PBEsol with a finer k-mesh on r²SCAN+rVV10 geometries gives a Pca2_1 Hf0.5Zr0.5O2(001) ferroelectric capacitor with RuAl(110) top and bottom electrodes in short circuit (8 cation planes thick, ordered alloy, CsCl-type RuAl strained to fit the film, abrupt single-domain model, polarization counted from cubic fluorite, with 1/2 O added for each outermost cation at its top interface) (remark: not checked against measurements) an energy of the up-polarized state relative to the down-polarized state of -0.23 J/m².

LDA on r²SCAN+rVV10 geometries predicts that a shorted capacitor of tetragonal (P4mm) PbZr0.5Ti0.5O3 (001) between Rh-ended RhAl(001) electrodes (16 cation planes thick, ending in (Zr,Ti)O2 below and PbO above, ordered alloy, CsCl-type RhAl strained to fit the film, abrupt single-domain model) (remark: not checked against measurements; the electrode is strained by up to 5.2%) has an energy of the up-polarized state relative to the down-polarized state of 0.10 J/m².

PBEsol with a finer k-mesh on r²SCAN+rVV10 geometries gives the short-circuited Mo(110)/Pca2_1-Hf0.5Zr0.5O2(001)/Mo(110) heterostructure (8 cation planes thick, ordered alloy, bcc Mo strained to fit the film, abrupt single-domain model, polarization counted from cubic fluorite, with V in place of all the outermost cations and 1/2 O added for each outermost cation at its top interface) (remark: not checked against measurements) an energy of the up-polarized state relative to the down-polarized state of -0.73 J/m².

spin-polarized r²SCAN+rVV10 on geometries relaxed without spin predicts that an MFM capacitor at 0 V (ferroelectric: tetragonal P4mm PbZr0.5Ti0.5O3 (001), both electrodes: Pd (001)) (16 cation planes thick, ending in (Zr,Ti)O2 below and PbO above, ordered alloy, fcc Pd strained to fit the film, single domain) (remark: not checked against measurements; an interface reacted) has an energy of the up-polarized state relative to the down-polarized state of -1.08 J/m².

r²SCAN+rVV10 gives an MFM capacitor at 0 V (ferroelectric: tetragonal P4mm PbZr0.5Ti0.5O3 (001), both electrodes: Cr (001)) (16 cation planes thick, ending in (Zr,Ti)O2 below and PbO above, ordered alloy, bcc Cr strained to fit the film, abrupt single-domain model) (remark: not checked against measurements; an energy is sensitive to spin) an energy of the up-polarized state relative to the down-polarized state of 0.17 J/m².

PBEsol on r²SCAN+rVV10 geometries gives an MFM capacitor at 0 V (ferroelectric: tetragonal P4mm PbZr0.5Ti0.5O3 (001), both electrodes: V (001)) (16 cation planes thick, ending in (Zr,Ti)O2 below and PbO above, ordered alloy, bcc V strained to fit the film, single domain) (remark: not checked against measurements; the electrode is strained by up to 5.3%; an interface reacted; an energy is sensitive to spin) an energy of the up-polarized state relative to the down-polarized state of 1.02 J/m².

r²SCAN+rVV10 gives a shorted capacitor of polar (Pca21) Hf0.5Zr0.5O2 (111) between Ru(0001) electrodes (6 cation planes thick, ordered alloy, hcp Ru strained to fit the film, abrupt single-domain model, polarization counted from cubic fluorite, with V in place of all the outermost cations and 1/2 O added for each outermost cation at its top interface) (remark: not checked against measurements) an energy of the up-polarized state relative to the down-polarized state of -0.49 J/m² and a top-contact voltage for zero energy difference between opposite polarizations, to linear order of 0.65 V.

PBEsol with a finer k-mesh on r²SCAN+rVV10 geometries predicts that the short-circuited Ru(0001)/Pca2_1-HfO2(111)/Ru(0001) heterostructure (6 cation planes thick, hcp Ru strained to fit the film, abrupt single-domain model, polarization counted from cubic fluorite, with 1 O added for each outermost cation at its top interface) (remark: not checked against measurements) has an energy of the up-polarized state relative to the down-polarized state of -0.48 J/m².

PBEsol with a finer k-mesh on r²SCAN+rVV10 geometries gives a shorted capacitor of wurtzite AlN (0001) between Pt(111) electrodes (8 cation planes thick, fcc Pt strained to fit the film, single domain, with 1/3 O added for each outermost cation at its top interface) (remark: not checked against measurements; an electrode reconstructed; an interface reacted) an energy of the up-polarized state relative to the down-polarized state of 0.49 J/m².